First-principles data

Q: What does r2SCAN+rVV10//rev-vdW-DF2 give for cyclo[CCHCHCHCHCH] adsorbed on Mo/N-terminated β-Mo2N(001) (remark: the same calculation in rev-vdW-DF2 missed its lab check)?
A: The formation energy referenced to gas-phase CH4 and H2 is 5.47 eV.

Task: estimate the r2SCAN+rVV10//rev-vdW-DF2 result for Ni(CO)2_ad on the NiAl(110) facet terminated by both Al and Ni and already bearing Al(CH3) at a surface density of 5.3 nm⁻² (simulation cell of 0.94 nm² in the surface plane) (remark: the same calculation in rev-vdW-DF2 missed its lab check on clean surfaces).
Answer: reaction energy to form it from solid nickel and gaseous CH4, H2O and H2 2.99 eV and change in adsorption energy relative to the clean surface (positive = weaker binding) -0.58 eV

Q: What does rev-vdW-DF2 give for CN-precovered Ru(0001) (2.0 CN per nm²) with adsorbed CH3CC (simulation cell of 1.02 nm² in the surface plane) (remark: this method missed its lab check on clean surfaces)?
A: The formation energy referenced to gas-phase CH4 and H2 is 2.27 eV and the change in adsorption energy relative to the clean surface (positive = weaker binding) is 0.04 eV.

Q: What does HSE06 give for an interstitial H atom near the interface of a Si4O5N2 layer on Si(001) (0.5 Å into the amorphous Si4O5N2 from interface 1, bonded to 1 Si at charge +1, bonded to 1 Si at charge -1, Fermi level at the VBM of Si, against H2 molecules) (remark: one site in one model; includes a wider rearrangement of the stack; not checked against measurements)?
A: The formation energy for a defect charge of +1 is -0.15 eV.

Task: estimate the optB88-vdW//rev-vdW-DF2 result for SiHCl on a tetragonal MoSi2(110) surface terminated by both Mo and Si atoms (remark: the same calculation in rev-vdW-DF2 missed its lab check; some starts fell apart, so it may be short-lived).
Answer: formation energy referenced to gas-phase SiH4, HCl and H2 -1.78 eV

Q: What does rev-vdW-DF2 give for Mo(PF3)3 adsorbed on the Mo (110) facet (remark: this method missed its lab check)?
A: The reaction energy to form it from solid molybdenum and gaseous HF, PH3 and H2 is -7.40 eV.

Task: estimate the rev-vdW-DF2 result for Sc(CH3C(O)CHC(CH2)O)(acac) adsorbed on Al/Sc-terminated Al3Sc(111) (acac: acetylacetonate) (remark: this method missed its lab check).
Answer: reaction energy to form it from solid scandium and gaseous CH4, H2O and H2 4.54 eV

Q: What does rev-vdW-DF2 give for atomic N adsorbed on Ru/Si-terminated CsCl-type RuSi(110) (remark: this method missed its lab check)?
A: The formation energy referenced to gas-phase NH3 and H2 is 0.73 eV.

Q: What does HISS give for Cl on O's site in amorphous InGaZnO4 of low density (4.75 g/cm³) (at an O site originally bonded to Zn at 1.95 Å, Zn at 2.00 Å, Zn at 2.05 Å, In at 2.06 Å, Fermi level at the conduction band minimum, against ½Cl2 and ½O2) (remark: a learned potential made the glass; not checked against measurements; one site in one model; includes a lasting rearrangement of the glass)?
A: The energy of formation for charge state +1 is 1.78 eV and the energy of formation for charge state -1 is 1.63 eV.

Task: estimate the HSE06 (relaxed in HSE06) result for the Cl dopant at the O site of amorphous Ga-Zn-O with cation ratio Ga:Zn = 1:5 (mean over sites, E_F = E_c, versus ½Cl2 and ½O2) (remark: a learned potential made the glass; not checked against measurements).
Answer: energy of formation for charge state +1 2.04 eV

Q: What does HISS give for O-vacancy defect near the interface of an amorphous Al2O3 film on amorphous InGaZnO4 (layer: amorphous Al2O3, distance from interface 1: 4.3 Å, bonded atoms: 4 Al, Fermi level: VBM of a-InGaZnO4, reference: O2 molecules) (remark: one site in one model; includes a wider rearrangement of the stack; a lower structure may be missing; not checked against measurements)?
A: The formation energy for a defect charge of +2 is -2.07 eV.

Q: What does HSE06 give for interstitial H in a non-crystalline In-Ga-Zn mixed oxide (In:Ga:Zn = 1:1:2 by moles of metal) (mean across 6 OH sites, each with 2 In and 1 Zn next to its O, Fermi level at the bottom of the conduction band, with respect to ½H2) (remark: a learned potential made the glass; not checked against measurements)?
A: The energy of formation for charge state +1 is -0.62 eV.

Q: What does optB88-vdW//rev-vdW-DF2 give for CFC(O)O adsorbed on the Rh (211) facet (remark: the same calculation in rev-vdW-DF2 missed its lab check)?
A: The reaction energy of formation from gaseous H2O, CH4, HF and H2 is 3.14 eV.

Q: What does HISS give for N_O in amorphous In-Ga-Zn-O (In:Ga:Zn = 3:1:1) (n-type limit (E_F at the CBM), ½N2 and ½O2 reservoirs, O site with pre-defect bonds to In of 2.12, 2.24, 2.34 and 2.37 Å) (remark: a learned potential made the glass; not checked against measurements, and a related check on crystals missed; a single hole may be bound too weakly; one site in one model)?
A: The energy of formation for charge state 0 is 4.94 eV.

Q: What does rev-vdW-DF2 give for SiCl2CH2CHCH2 on Co/Si-terminated CoSi(100) (remark: this method missed its lab check)?
A: The reaction energy of formation from gaseous CH4, SiH4, HCl and H2 is -1.10 eV.

Task: estimate the optB88-vdW//rev-vdW-DF2 result for PH2 adsorbed on Al/Co-terminated CoAl(110) (remark: the same calculation in rev-vdW-DF2 missed its lab check).
Answer: formation energy referenced to gas-phase PH3 and H2 -1.93 eV